DFT results

Crystal	Symmetry	System	Theory	Result	experiment
Cu3Au-type VPt3	-	-	r²SCAN	largest site-resolved magnetic moment 1.69 μ_B; saturation magnetization 0.27 T; magnitude of the spin polarisation of the Fermi-level density of states 62 %; E(lowest non-FM order) − E(FM) 41 meV per magnetic atom	saturation moment per atom = 0.0253 μB (Cu3Au type, atomically ordered); VPt3 (phase not stated): ordered moment = 1 μB (for V, 1.7 K, atomically ordered)
LaGaTeO6	P-31c	neutral O vacancy	r²SCAN	change in net magnetic moment per vacancy 0.00 μ_B	-
Sc2Rh6P	Fm-3m	interstitial F	r²SCAN	binding energy Eb of one inserted F atom 0.98 eV; ΔV on adding one F atom 9.6 Å³; change in total magnetization of the cell upon insertion of one F atom 0.00 μ_B	-
cubic Ca3MgO	Pm-3m, no. 221	-	r²SCAN+rVV10	net magnetization 0.00 μB/atom	-